With r2SCAN meta-GGA, we obtain for LaBiO4 (C2/c) a lattice thermal conductivity in its best direction at 300 K by the Boltzmann equation in r2SCAN of 5.46 W/(m K).

With r2SCAN meta-GGA, we obtain for MgSi9C9 (P3m1) (temperature: 300) a lattice thermal conductivity in its best direction at 300 K by the Boltzmann equation in r2SCAN of 139.62 W/(m K), a mean lattice thermal conductivity with one isotope of each element at 300 K by the Boltzmann equation in r2SCAN of 127.90 W/(m K), a share of the heat-carrying phonons' scattering that is by four-phonon collisions at 300 K by the Boltzmann equation in r2SCAN of 3.6 %, a free path beyond which half of the heat is carried at 300 K by the Boltzmann equation in r2SCAN of 99.2 nm, a lattice thermal conductivity along a at 300 K by the Boltzmann equation in r2SCAN of 139.62 W/(m K) and a lattice thermal conductivity along b at 300 K by the Boltzmann equation in r2SCAN of 139.62 W/(m K).

Calculations on K3Na2AlGe2S8 (P1) (temperature: 300) with r2SCAN meta-GGA yield a lattice thermal conductivity in its best direction at 300 K by the Boltzmann equation in r2SCAN of 0.65 W/(m K), a mean lattice thermal conductivity with one isotope of each element at 300 K by the Boltzmann equation in r2SCAN of 0.51 W/(m K), a share of the heat-carrying phonons' scattering that is by four-phonon collisions at 300 K by the Boltzmann equation in r2SCAN of 17.1 %, a free path beyond which half of the heat is carried at 300 K by the Boltzmann equation in r2SCAN of 5.9 nm, a lattice thermal conductivity along a at 300 K by the Boltzmann equation in r2SCAN of 0.47 W/(m K) and a lattice thermal conductivity along b at 300 K by the Boltzmann equation in r2SCAN of 0.51 W/(m K).

Calculations on CdIn2GeN4 (Pmn21) (temperature: 300) with r2SCAN meta-GGA yield a lattice thermal conductivity in its best direction at 300 K by the Boltzmann equation in r2SCAN of 30.60 W/(m K), a mean lattice thermal conductivity with one isotope of each element at 300 K by the Boltzmann equation in r2SCAN of 30.33 W/(m K), a share of the heat-carrying phonons' scattering that is by four-phonon collisions at 300 K by the Boltzmann equation in r2SCAN of 4.9 %, a free path beyond which half of the heat is carried at 300 K by the Boltzmann equation in r2SCAN of 292.1 nm, a lattice thermal conductivity along a at 300 K by the Boltzmann equation in r2SCAN of 30.60 W/(m K) and a lattice thermal conductivity along b at 300 K by the Boltzmann equation in r2SCAN of 26.36 W/(m K).

With r2SCAN meta-GGA, we obtain for ordered PtSe0.2S0.8 (P4_2/m) (temperature: 300) a lattice thermal conductivity in its best direction at 300 K by the Boltzmann equation in r2SCAN of 48.42 W/(m K), a mean lattice thermal conductivity with one isotope of each element at 300 K by the Boltzmann equation in r2SCAN of 48.59 W/(m K), a share of the heat-carrying phonons' scattering that is by four-phonon collisions at 300 K by the Boltzmann equation in r2SCAN of 8.7 %, a free path beyond which half of the heat is carried at 300 K by the Boltzmann equation in r2SCAN of 179.4 nm, a lattice thermal conductivity along a at 300 K by the Boltzmann equation in r2SCAN of 48.42 W/(m K) and a lattice thermal conductivity along b at 300 K by the Boltzmann equation in r2SCAN of 48.42 W/(m K).

With r2SCAN meta-GGA, we obtain for CsTe2O6 (R-3m) (temperature: 300) a lattice thermal conductivity in its best direction at 300 K by the Boltzmann equation in r2SCAN of 2.58 W/(m K), a mean lattice thermal conductivity with one isotope of each element at 300 K by the Boltzmann equation in r2SCAN of 2.57 W/(m K), a share of the heat-carrying phonons' scattering that is by four-phonon collisions at 300 K by the Boltzmann equation in r2SCAN of 17.1 %, a free path beyond which half of the heat is carried at 300 K by the Boltzmann equation in r2SCAN of 11.1 nm, a lattice thermal conductivity along a at 300 K by the Boltzmann equation in r2SCAN of 2.58 W/(m K) and a lattice thermal conductivity along b at 300 K by the Boltzmann equation in r2SCAN of 2.58 W/(m K).

With r2SCAN+rVV10, we obtain for wurtzite AlSb (P6_3mc) (temperature: 300) a lattice thermal conductivity in its best direction at 300 K by the Boltzmann equation in r2SCAN of 46.01 W/(m K), a mean lattice thermal conductivity with one isotope of each element at 300 K by the Boltzmann equation in r2SCAN of 46.90 W/(m K), a share of the heat-carrying phonons' scattering that is by four-phonon collisions at 300 K by the Boltzmann equation in r2SCAN of 22.2 %, a free path beyond which half of the heat is carried at 300 K by the Boltzmann equation in r2SCAN of 270.4 nm, a lattice thermal conductivity along a at 300 K by the Boltzmann equation in r2SCAN of 46.01 W/(m K) and a lattice thermal conductivity along b at 300 K by the Boltzmann equation in r2SCAN of 46.01 W/(m K). When AlSb (F-43m) is measured, the thermal conductivity is 60 W/(m K) (298 K, undoped).

Calculations on Mg3BiSb5 (I212121) (temperature: 300) with r2SCAN+rVV10 yield a lattice thermal conductivity in its best direction at 300 K by the Boltzmann equation in r2SCAN of 2.13 W/(m K), a mean lattice thermal conductivity with one isotope of each element at 300 K by the Boltzmann equation in r2SCAN of 1.91 W/(m K), a share of the heat-carrying phonons' scattering that is by four-phonon collisions at 300 K by the Boltzmann equation in r2SCAN of 11.6 %, a free path beyond which half of the heat is carried at 300 K by the Boltzmann equation in r2SCAN of 53.6 nm, a lattice thermal conductivity along a at 300 K by the Boltzmann equation in r2SCAN of 1.73 W/(m K) and a lattice thermal conductivity along b at 300 K by the Boltzmann equation in r2SCAN of 1.84 W/(m K).

Calculations on Fe7Ga4Al20 (Pm-3) (temperature: 300) with r2SCAN meta-GGA yield a lattice thermal conductivity in its best direction at 300 K by the Boltzmann equation in r2SCAN of 1.54 W/(m K), a mean lattice thermal conductivity with one isotope of each element at 300 K by the Boltzmann equation in r2SCAN of 1.54 W/(m K), a share of the heat-carrying phonons' scattering that is by four-phonon collisions at 300 K by the Boltzmann equation in r2SCAN of 12.9 %, a free path beyond which half of the heat is carried at 300 K by the Boltzmann equation in r2SCAN of 1.9 nm, a lattice thermal conductivity along a at 300 K by the Boltzmann equation in r2SCAN of 1.54 W/(m K) and a lattice thermal conductivity along b at 300 K by the Boltzmann equation in r2SCAN of 1.54 W/(m K).

Calculations on Si3C2S2 (P42/nmc) with r2SCAN+D4 yield a lattice thermal conductivity in its best direction at 300 K by the Boltzmann equation in r2SCAN of 158.67 W/(m K).

With r2SCAN+rVV10, we obtain for SrAgAs (P6_3/mmc) (temperature: 300, grain: 50) a lattice thermal conductivity in its best direction at 300 K by the Boltzmann equation in r2SCAN of 2.96 W/(m K), a mean lattice thermal conductivity with one isotope of each element at 300 K by the Boltzmann equation in r2SCAN of 2.74 W/(m K), a share of the heat-carrying phonons' scattering that is by four-phonon collisions at 300 K by the Boltzmann equation in r2SCAN of 13.1 %, a free path beyond which half of the heat is carried at 300 K by the Boltzmann equation in r2SCAN of 18.2 nm, a lattice thermal conductivity along a at 300 K by the Boltzmann equation in r2SCAN of 2.96 W/(m K) and a lattice thermal conductivity along b at 300 K by the Boltzmann equation in r2SCAN of 2.96 W/(m K).

Calculations on Tl2GaGe2Si2BO12 (I-4) (temperature: 300) with r2SCAN meta-GGA yield a lattice thermal conductivity in its best direction at 300 K by the Boltzmann equation in r2SCAN of 0.92 W/(m K), a mean lattice thermal conductivity with one isotope of each element at 300 K by the Boltzmann equation in r2SCAN of 0.87 W/(m K), a share of the heat-carrying phonons' scattering that is by four-phonon collisions at 300 K by the Boltzmann equation in r2SCAN of 22.1 %, a free path beyond which half of the heat is carried at 300 K by the Boltzmann equation in r2SCAN of 6.8 nm, a lattice thermal conductivity along a at 300 K by the Boltzmann equation in r2SCAN of 0.84 W/(m K) and a lattice thermal conductivity along b at 300 K by the Boltzmann equation in r2SCAN of 0.84 W/(m K).

With r2SCAN meta-GGA, we obtain for tetragonal Cu2S (temperature: 300) a lattice thermal conductivity in its best direction at 300 K by the Boltzmann equation in r2SCAN of 1.21 W/(m K), a mean lattice thermal conductivity with one isotope of each element at 300 K by the Boltzmann equation in r2SCAN of 1.11 W/(m K), a share of the heat-carrying phonons' scattering that is by four-phonon collisions at 300 K by the Boltzmann equation in r2SCAN of 16.7 %, a free path beyond which half of the heat is carried at 300 K by the Boltzmann equation in r2SCAN of 12.5 nm, a lattice thermal conductivity along a at 300 K by the Boltzmann equation in r2SCAN of 1.21 W/(m K) and a lattice thermal conductivity along b at 300 K by the Boltzmann equation in r2SCAN of 1.21 W/(m K). As measured, Cu2S (phase not stated) has a thermal conductivity of 0.00418 W/(cm K), or 0.418 W/(m K) (293.2 K).

With r2SCAN meta-GGA, we obtain for CuHg2AlTe4 (I-42m) (temperature: 300) a lattice thermal conductivity in its best direction at 300 K by the Boltzmann equation in r2SCAN of 1.73 W/(m K), a mean lattice thermal conductivity with one isotope of each element at 300 K by the Boltzmann equation in r2SCAN of 1.51 W/(m K), a share of the heat-carrying phonons' scattering that is by four-phonon collisions at 300 K by the Boltzmann equation in r2SCAN of 26.0 %, a free path beyond which half of the heat is carried at 300 K by the Boltzmann equation in r2SCAN of 31.5 nm, a lattice thermal conductivity along a at 300 K by the Boltzmann equation in r2SCAN of 1.73 W/(m K) and a lattice thermal conductivity along b at 300 K by the Boltzmann equation in r2SCAN of 1.73 W/(m K).

With r2SCAN meta-GGA, we obtain for Mg2Ge3O8 (C2/m) (temperature: 300) a lattice thermal conductivity in its best direction at 300 K by the Boltzmann equation in r2SCAN of 24.53 W/(m K), a mean lattice thermal conductivity with one isotope of each element at 300 K by the Boltzmann equation in r2SCAN of 19.52 W/(m K), a share of the heat-carrying phonons' scattering that is by four-phonon collisions at 300 K by the Boltzmann equation in r2SCAN of 3.0 %, a free path beyond which half of the heat is carried at 300 K by the Boltzmann equation in r2SCAN of 83.3 nm, a lattice thermal conductivity along a at 300 K by the Boltzmann equation in r2SCAN of 14.41 W/(m K) and a lattice thermal conductivity along b at 300 K by the Boltzmann equation in r2SCAN of 18.52 W/(m K).

Calculations on MgAl2SiP4 (Pmn2_1) (temperature: 300, grain: 20) with r2SCAN+rVV10 yield a lattice thermal conductivity in its best direction at 300 K by the Boltzmann equation in r2SCAN of 34.75 W/(m K), a mean lattice thermal conductivity with one isotope of each element at 300 K by the Boltzmann equation in r2SCAN of 35.01 W/(m K), a share of the heat-carrying phonons' scattering that is by four-phonon collisions at 300 K by the Boltzmann equation in r2SCAN of 6.8 %, a free path beyond which half of the heat is carried at 300 K by the Boltzmann equation in r2SCAN of 242.2 nm, a lattice thermal conductivity along a at 300 K by the Boltzmann equation in r2SCAN of 34.50 W/(m K) and a lattice thermal conductivity along b at 300 K by the Boltzmann equation in r2SCAN of 34.01 W/(m K).

With r2SCAN+rVV10, we obtain for Mg2HgZn2Se5 (I-4m2) a lattice thermal conductivity in its best direction at 300 K by the Boltzmann equation in r2SCAN of 3.23 W/(m K).

With r2SCAN+rVV10, we obtain for ordered In0.875Al0.125P (F-43m) a lattice thermal conductivity in its best direction at 300 K by the Boltzmann equation in r2SCAN of 35.41 W/(m K).

Calculations on ZnGa2GeN4 (I-42m) (temperature: 300) with r2SCAN meta-GGA yield a lattice thermal conductivity in its best direction at 300 K by the Boltzmann equation in r2SCAN of 91.82 W/(m K), a mean lattice thermal conductivity with one isotope of each element at 300 K by the Boltzmann equation in r2SCAN of 98.00 W/(m K), a share of the heat-carrying phonons' scattering that is by four-phonon collisions at 300 K by the Boltzmann equation in r2SCAN of 3.4 %, a free path beyond which half of the heat is carried at 300 K by the Boltzmann equation in r2SCAN of 354.8 nm, a lattice thermal conductivity along a at 300 K by the Boltzmann equation in r2SCAN of 86.90 W/(m K) and a lattice thermal conductivity along b at 300 K by the Boltzmann equation in r2SCAN of 86.90 W/(m K).

Calculations on CsDySiS4 (P2_12_12_1) (temperature: 300) with r2SCAN+rVV10 yield a lattice thermal conductivity in its best direction at 300 K by the Boltzmann equation in r2SCAN of 1.53 W/(m K), a mean lattice thermal conductivity with one isotope of each element at 300 K by the Boltzmann equation in r2SCAN of 1.03 W/(m K), a share of the heat-carrying phonons' scattering that is by four-phonon collisions at 300 K by the Boltzmann equation in r2SCAN of 13.0 %, a free path beyond which half of the heat is carried at 300 K by the Boltzmann equation in r2SCAN of 13.2 nm, a lattice thermal conductivity along a at 300 K by the Boltzmann equation in r2SCAN of 0.52 W/(m K) and a lattice thermal conductivity along b at 300 K by the Boltzmann equation in r2SCAN of 1.53 W/(m K).

With r2SCAN meta-GGA, we obtain for Cs3KSnO4 (P2_1/c) (temperature: 300) a lattice thermal conductivity in its best direction at 300 K by the Boltzmann equation in r2SCAN of 0.64 W/(m K), a mean lattice thermal conductivity with one isotope of each element at 300 K by the Boltzmann equation in r2SCAN of 0.61 W/(m K), a share of the heat-carrying phonons' scattering that is by four-phonon collisions at 300 K by the Boltzmann equation in r2SCAN of 14.0 %, a free path beyond which half of the heat is carried at 300 K by the Boltzmann equation in r2SCAN of 12.9 nm, a lattice thermal conductivity along a at 300 K by the Boltzmann equation in r2SCAN of 0.57 W/(m K) and a lattice thermal conductivity along b at 300 K by the Boltzmann equation in r2SCAN of 0.62 W/(m K).

With r2SCAN+rVV10, we obtain for BeAl2SiN4 (I-4) (temperature: 300, grain: 20) a lattice thermal conductivity in its best direction at 300 K by the Boltzmann equation in r2SCAN of 142.03 W/(m K), a mean lattice thermal conductivity with one isotope of each element at 300 K by the Boltzmann equation in r2SCAN of 139.42 W/(m K), a share of the heat-carrying phonons' scattering that is by four-phonon collisions at 300 K by the Boltzmann equation in r2SCAN of 1.6 %, a free path beyond which half of the heat is carried at 300 K by the Boltzmann equation in r2SCAN of 188.0 nm, a lattice thermal conductivity along a at 300 K by the Boltzmann equation in r2SCAN of 142.03 W/(m K) and a lattice thermal conductivity along b at 300 K by the Boltzmann equation in r2SCAN of 142.03 W/(m K).

With r2SCAN+rVV10, we obtain for PdBr2 (Pnnm) (temperature: 300) a lattice thermal conductivity in its best direction at 300 K by the Boltzmann equation in r2SCAN of 6.85 W/(m K), a mean lattice thermal conductivity with one isotope of each element at 300 K by the Boltzmann equation in r2SCAN of 2.66 W/(m K), a share of the heat-carrying phonons' scattering that is by four-phonon collisions at 300 K by the Boltzmann equation in r2SCAN of 21.5 %, a free path beyond which half of the heat is carried at 300 K by the Boltzmann equation in r2SCAN of 10.3 nm, a lattice thermal conductivity along a at 300 K by the Boltzmann equation in r2SCAN of 0.59 W/(m K) and a lattice thermal conductivity along b at 300 K by the Boltzmann equation in r2SCAN of 0.47 W/(m K).

Calculations on CsSnBi (Imm2) with r2SCAN meta-GGA yield a lattice thermal conductivity in its best direction at 300 K by the Boltzmann equation in r2SCAN of 0.25 W/(m K).

Calculations on VO(AsO4) (C2) (temperature: 300) with r2SCAN meta-GGA yield a lattice thermal conductivity in its best direction at 300 K by the Boltzmann equation in r2SCAN of 6.92 W/(m K), a mean lattice thermal conductivity with one isotope of each element at 300 K by the Boltzmann equation in r2SCAN of 5.22 W/(m K), a share of the heat-carrying phonons' scattering that is by four-phonon collisions at 300 K by the Boltzmann equation in r2SCAN of 10.0 %, a free path beyond which half of the heat is carried at 300 K by the Boltzmann equation in r2SCAN of 31.4 nm, a lattice thermal conductivity along a at 300 K by the Boltzmann equation in r2SCAN of 6.72 W/(m K) and a lattice thermal conductivity along b at 300 K by the Boltzmann equation in r2SCAN of 2.07 W/(m K).

With r2SCAN meta-GGA, we obtain for Mg2FeH6 (Fm-3m) (temperature: 300) a lattice thermal conductivity in its best direction at 300 K by the Boltzmann equation in r2SCAN of 7.50 W/(m K), a mean lattice thermal conductivity with one isotope of each element at 300 K by the Boltzmann equation in r2SCAN of 7.61 W/(m K), a share of the heat-carrying phonons' scattering that is by four-phonon collisions at 300 K by the Boltzmann equation in r2SCAN of 17.0 %, a free path beyond which half of the heat is carried at 300 K by the Boltzmann equation in r2SCAN of 12.1 nm, a lattice thermal conductivity along a at 300 K by the Boltzmann equation in r2SCAN of 7.50 W/(m K) and a lattice thermal conductivity along b at 300 K by the Boltzmann equation in r2SCAN of 7.50 W/(m K).

Calculations on 3C-SiC (F-43m) (temperature: 300, grain: 20) with r2SCAN meta-GGA yield a lattice thermal conductivity in its best direction at 300 K by the Boltzmann equation in r2SCAN of 491.65 W/(m K), a mean lattice thermal conductivity with one isotope of each element at 300 K by the Boltzmann equation in r2SCAN of 571.85 W/(m K), a share of the heat-carrying phonons' scattering that is by four-phonon collisions at 300 K by the Boltzmann equation in r2SCAN of 1.0 %, a free path beyond which half of the heat is carried at 300 K by the Boltzmann equation in r2SCAN of 516.0 nm, a lattice thermal conductivity along a at 300 K by the Boltzmann equation in r2SCAN of 491.65 W/(m K) and a lattice thermal conductivity along b at 300 K by the Boltzmann equation in r2SCAN of 491.65 W/(m K). In experiments on SiC (F-43m), the thermal conductivity is 4.9 W/(cm K), or 490 W/(m K) (β).

Calculations on ZrSnO4 (Cmmm) (temperature: 300) with r2SCAN meta-GGA yield a lattice thermal conductivity in its best direction at 300 K by the Boltzmann equation in r2SCAN of 39.45 W/(m K), a mean lattice thermal conductivity with one isotope of each element at 300 K by the Boltzmann equation in r2SCAN of 30.37 W/(m K), a share of the heat-carrying phonons' scattering that is by four-phonon collisions at 300 K by the Boltzmann equation in r2SCAN of 3.6 %, a free path beyond which half of the heat is carried at 300 K by the Boltzmann equation in r2SCAN of 63.9 nm, a lattice thermal conductivity along a at 300 K by the Boltzmann equation in r2SCAN of 25.38 W/(m K) and a lattice thermal conductivity along b at 300 K by the Boltzmann equation in r2SCAN of 23.72 W/(m K).

Calculations on Zn3Se2S (Cc) with r2SCAN meta-GGA yield a lattice thermal conductivity in its best direction at 300 K by the Boltzmann equation in r2SCAN of 15.59 W/(m K).

Calculations on chalcopyrite ZnGeN2 (temperature: 300) with r2SCAN meta-GGA yield a lattice thermal conductivity in its best direction at 300 K by the Boltzmann equation in r2SCAN of 69.38 W/(m K), a mean lattice thermal conductivity with one isotope of each element at 300 K by the Boltzmann equation in r2SCAN of 70.11 W/(m K), a share of the heat-carrying phonons' scattering that is by four-phonon collisions at 300 K by the Boltzmann equation in r2SCAN of 3.4 %, a free path beyond which half of the heat is carried at 300 K by the Boltzmann equation in r2SCAN of 313.4 nm, a lattice thermal conductivity along a at 300 K by the Boltzmann equation in r2SCAN of 61.57 W/(m K) and a lattice thermal conductivity along b at 300 K by the Boltzmann equation in r2SCAN of 61.57 W/(m K).

Calculations on Dy2O2S (P-3m1) with r2SCAN meta-GGA yield a lattice thermal conductivity in its best direction at 300 K by the Boltzmann equation in r2SCAN of 17.79 W/(m K).

Calculations on In2SeS2 (I4_1md) with r2SCAN+rVV10 yield a lattice thermal conductivity in its best direction at 300 K by the Boltzmann equation in r2SCAN of 1.45 W/(m K).